The (001) surface of B20 RhGe (space group P213) (4.8 Å film) was studied in PET-OMat-S (machine-learned potential), where its surface energy equals 1.1 J/m².

The (100) surface of BaSeO3 (space group P21/m) (8.9 Å film) was studied in DFT (PBEsol), where its surface energy equals 0.5 J/m².

A (11-20)-oriented surface of trigonal Co2AlSi2 (space group P-3m1) (7.8 Å thick film) was studied in revPBE (remark: doubtful: it includes the strain energy of another functional's geometry), where its surface energy equals 1.5 J/m².

Within DFT (PBE), a (110)-oriented surface of cubic VNiP (space group F-43m) (3.8 Å thick film) (remark: doubtful: it includes the strain energy of another functional's geometry) is found to have a surface energy of 1.6 J/m².

A (010)-oriented surface of orthorhombic TiSiO4 (space group Cmmm) (9.5 Å thick film) was studied in DFT (PBEsol) (remark: doubtful: it includes the strain energy of another functional's geometry), where its surface energy equals 1.3 J/m².

A (11-20)-oriented surface of rhombohedral GaInAsBi (space group R3m) (4.5 Å thick film) was studied in DFT (PBEsol) (remark: doubtful: it includes the strain energy of another functional's geometry), where its surface energy equals 0.4 J/m².

Within r2SCAN+D3(BJ)-ATM, a (100)-oriented surface of orthorhombic Ca3GaAl2Sb (space group Imm2) (6.5 Å thick film) (remark: doubtful: it includes the strain energy of another functional's geometry) is found to have a surface energy of 0.9 J/m².

Within DFT (r2SCAN), a (100)-oriented surface of tetragonal Li2CaSiO4 (space group I-42m) (10.1 Å thick film) is found to have a surface energy of 1.2 J/m².

Within MACE-MPA-0 (machine-learned potential), a (11-20)-oriented surface of trigonal MgCd2Te3 (space group P3m1) (4.7 Å thick film) is found to have a surface energy of 0.2 J/m².

The (11-20) surface of Ga2AlPAs2 (space group P3m1) (8.0 Å film) was studied in PBE+D3(BJ) (remark: doubtful: it includes the strain energy of another functional's geometry), where its surface energy equals 0.9 J/m².

A (110)-oriented surface of cubic TiH2 (7.7 Å thick film) was studied in MACE-MPA-0 (machine-learned potential), where its surface energy equals 1.8 J/m².

A (11-20)-oriented surface of rhombohedral LuGaO3 (space group R3c) (5.4 Å thick film) was studied in DFT (PBE), where its surface energy equals 1.0 J/m².

A (110)-oriented surface of InSb-I (4.7 Å thick film) was studied in PET-OMat-S+D3(BJ) (machine-learned potential), where its surface energy equals 0.5 J/m².

Within DFT (PBE), a (110)-oriented surface of tetragonal ordered Ba0.5Sr0.5O (space group P4/mmm) (10.7 Å thick film) (remark: doubtful: it includes the strain energy of another functional's geometry) is found to have a surface energy of 0.3 J/m².

Within DFT (r2SCAN), the (001) surface of baddeleyite-type TiO2 (space group P21/c) (5.0 Å film) is found to have a surface energy of 0.9 J/m². Measurements on TiO2 (rutile, P42/mnm) find a mean surface energy of 2.2 J/m² (calorimetry).

Within DFT (PBEsol), a (100)-oriented surface of tetragonal CoNiSi4 (space group P4/nmm) (3.8 Å thick film) is found to have a surface energy of 1.7 J/m².

A (010)-oriented surface of orthorhombic TiW3 (space group Cmmm) (6.7 Å thick film) was studied in DFT (PBE) (remark: doubtful: it includes the strain energy of another functional's geometry), where its surface energy equals 3.0 J/m².

The (110) surface of chalcopyrite LiInTe2 (space group I-42d) (13.8 Å film) was studied in DFT (PBE), where its surface energy equals 0.3 J/m².

A (001)-oriented surface of orthorhombic BaI2 (space group Pnma) (21.1 Å thick film) was studied in PBE+D3 (remark: doubtful: it includes the strain energy of another functional's geometry), where its surface energy equals 0.2 J/m².

A (10-10)-oriented surface of hexagonal LiC6 (space group P6/mmm) (11.2 Å thick film) was studied in MS2 (remark: doubtful: it includes the strain energy of another functional's geometry), where its surface energy equals 4.1 J/m².

A (010)-oriented surface of orthorhombic RuNiGe2 (space group Pmn2_1) (5.6 Å thick film) was studied in PET-OMat-S (machine-learned potential), where its surface energy equals 2.0 J/m².

The (11-20) surface of MoRh (space group P-6m2) (5.5 Å film) was studied in PET-OMat-S (machine-learned potential), where its surface energy equals 2.5 J/m².

Within DFT (r2SCAN), a (100)-oriented surface of tetragonal BaCdAsF (space group P4/nmm) (4.4 Å thick film) is found to have a surface energy of 0.6 J/m².

Within EAM (force field), a (001)-oriented surface of orthorhombic AuAg3 (space group Pmmn) (14.9 Å thick film) is found to have a surface energy of 1.0 J/m².

Within PET-OMat-S (machine-learned potential), the (10-10) surface of hcp Hf (space group P63/mmc) (13.7 Å film) is found to have a surface energy of 2.0 J/m².

A (11-20)-oriented surface of rhombohedral NaAlSSe (space group R3m) (5.4 Å thick film) was studied in DFT (LDA), where its surface energy equals 0.7 J/m².

Within BLYP, a (0001)-oriented surface of hexagonal Rh3Al (space group P6_3/mmc) (6.5 Å thick film) (remark: doubtful: it includes the strain energy of another functional's geometry) is found to have a surface energy of 1.2 J/m².

Within DFT (PBEsol), a (100)-oriented surface of tetragonal ordered Si1.5Ge0.5C (space group I-4m2) (6.5 Å thick film) is found to have a surface energy of 1.3 J/m².

The (11-20) surface of Sn2SbCl (space group R-3m) (6.7 Å film) was studied in DFT (PBE), where its surface energy equals 0.4 J/m².

A (001)-oriented surface of monoclinic Ni3Sn4 (space group C2/m) (10.2 Å thick film) was studied in DFT (PBE), where its surface energy equals 0.9 J/m².

A (001)-oriented surface of S-MgCuAl2 (7.1 Å thick film) was studied in DFT (r2SCAN) (remark: doubtful: it includes the strain energy of another functional's geometry), where its surface energy equals 1.6 J/m².

Within DFT (PBEsol), a (10-10)-oriented surface of trigonal Mg2ZnO3 (space group P-3m1) (7.8 Å thick film) is found to have a surface energy of 2.6 J/m².